crystal, symmetry, theory, result
BaIr4B4, "P42/n, #86", DFT-PBEsol, volume 13.2 Å³ per atom
InSbF6, "R-3, #148", r2SCAN+rVV10, magnetic moment 0.00 μB per atom